Calculated properties

amorphous Ga-Zn oxide (Ga:Zn = 1:2), Zn atom (neighbours O at 1.92, 1.95, 2.04 and 2.10 Å; nearest metal Zn at 2.86 Å; 4.84 Å from the defect) at an O vacancy (charge +1; the missing O was bonded to 1 Ga and 2 Zn; nearest metals Zn at 1.6 Å, Ga at 1.8 Å, Zn at 2.4 Å, Ga at 3.2 Å and Zn at 3.4 Å) / HSE06 on r2SCAN geometries (remark: a learned potential made the glass; this form is never the stable one in HSE06) / net s spin on the atom (in its PAW sphere): 0.001 electrons / net p spin on the atom (in its PAW sphere): 0.002 electrons / net d spin on the atom (in its PAW sphere): 0.002 electrons
w-aluminium nitride, H(i)-H(i), charge 0, C3v symmetry / r²SCAN / bond length H-H (at the defect): 0.737 Å / net spin moment: 0 μB
CHOH adsorbed on Rh(111) precovered with 6.0 Cl per nm², 1.01 nm² cell / r2SCAN+rVV10//rev-vdW-DF2 (remark: the same calculation in rev-vdW-DF2 missed its lab check on clean surfaces; the slab's lower magnetic state isn't used) / formation energy (against CH4(g), H2O(g) and H2(g)): 1.37 eV / change in adsorption energy from the clean surface (positive if weaker): 0.10 eV
adsorbed CO on the (110) surface of molybdenum, 1.12 nm² cell / optB88-vdW//rev-vdW-DF2 (remark: a forced packing, past saturation; lies above a mixture of thinner and denser layers in rev-vdW-DF2) / mean adsorption energy per adsorbate (negative if bound) (15.2 per nm²): -1.35 eV